At the DFT-HSE06 level, Be1 Cd1 P4 Si1 Sn1 (I-4, #82) shows a calculated band gap of 1.5 eV.
At the DFT-HSE06 level, SrZnCuGe2 (strontium zinc copper germanide) (I-4m2, #119) shows an elastic constant C33 of 131.5 GPa, an elastic constant C44 of 56.66 GPa, a Poisson's ratio (Hill average) of 0.206, a longitudinal speed of sound in a polycrystal of 4.668 km/s, a transverse speed of sound in a polycrystal of 2.840 km/s and an elastic Debye temperature of 346.9 K.
According to HISS, BaAg2SnO4 (barium silver tin oxide) (I222, #23) has a volume of 16 Å³ per atom.
At the SOGGA level, Br1 Ca2 Sb1 (P4/mmm, #123) shows a lowest optical phonon at the zone centre (negative if imaginary) of 55.64 cm⁻¹.
According to DFT-PBEsol, Na2Cs (P63/mmc) has a bulk modulus of 5 GPa.
According to DFT-HSE06, Mg3BN3 (magnesium boron nitride) (P4/mmm, #123) (-2% (001) biaxial strain) has a calculated smallest direct gap of 1.710 eV.
According to r2SCAN+D3(BJ)-ATM, Ag1 Br2 Ga1 I2 (P1, #1) has a mean electronic relative permittivity of 3.591 and a long-wavelength refractive index (mean over directions) of 1.895.
According to PET-OMat-S (machine-learned potential), CsF2 (cesium fluoride) (I4/mmm, #139) (remark: doubtful: it relaxed to a cell whose proportions differ from the given one's by over 8%) has a lowest optical phonon at the zone centre (negative if imaginary) of 91.51 cm⁻¹.
At the DFT-r2SCAN level, SrHfO3 (strontium hafnate) (R-3, #148) (remark: without LO-TO splitting) shows a highest zone-center phonon of 665 cm⁻¹.
According to r2SCAN+rVV10, CsNaMoCl6 (cesium sodium molybdenum chloride) (P312, #149) has a volume of 33 Å³ per atom.
At the PET-OMat-S (machine-learned potential) level, Ge1 Si5 Ta2 Ti1 (C2, #5) shows a lowest optical phonon at the zone centre (negative if imaginary) of 103.0 cm⁻¹.
At the HSE06+BSE level, RbY2TlS4 (rubidium yttrium thallium sulfide) (P-6m2, #187) shows a refractive index at 589 nm with excitons of 2.645.
Experiment gives unstrained BN (c-BN, diamond-like, F-43m) a density of 3.43 g/cm³. At the DFT-r2SCAN level, BN (boron nitride) (F-43m, #216) (+2.4% (110) biaxial strain) shows a density of 3.348 g/cm³, a mean distance to the nearest neighbour of 1.571 Å, a shortest distance from B to its first shell of neighbours of 1.571 Å, a longest distance from B to its first shell of neighbours of 1.603 Å and a strain normal to the (110) plane of -0.471 %.
At the DFT-r2SCAN level, BaRh2GaAs (barium rhodium gallium arsenide) (I4mm, #107) (-1% (100) biaxial strain) shows a lattice constant c of 11.98 Å, a density of 7.685 g/cm³, a mean distance to the nearest neighbour of 2.621 Å, a shortest distance from Rh to its first shell of neighbours of 2.412 Å, a longest distance from Rh to its first shell of neighbours of 2.460 Å and a strain normal to the (100) plane of 0.701 %.
At the MACE-MPA-0 (machine-learned potential) level, the Ba-Cd-Sn compound BaCdSn (Cmcm, #63) shows a highest zone-centre vibration of the computed cell of 138.1 cm⁻¹.
At the HISS level, the Nb-Ir compound NbIr4 (I4/m, #87) shows a calculated band gap of 0.0 eV.